Computed values

Task: estimate the transition-state theory on HSE06-D3(BJ)//r2SCAN+rVV10 (no better than guessing on published processes) result for the initial uptake of bis(cyclopentadienyl)ruthenium with no inhibitor on Cu2O(100) with 5.6 bridging OH per nm² (a model of copper's native oxide) versus amorphous SiO2 with 4.1 OH per nm² (precursor at 10 Pa) (remark: r2SCAN+rVV10 missed its lab check on sticking probabilities; first steps on ideal surfaces, not a film's selectivity; one patch of a glass that a learned potential made; the slab has a lower form; this approach missed its lab check on selectivity; uptake on oxidised Cu is rough).
Answer: base-10 logarithm of the oxidized-Cu-to-SiO2 uptake rate ratio at 150 °C 6.6, base-10 logarithm of the oxidized-Cu-to-SiO2 uptake rate ratio at 250 °C 4.5 and base-10 logarithm of the oxidized-Cu-to-SiO2 uptake rate ratio at 350 °C 3.2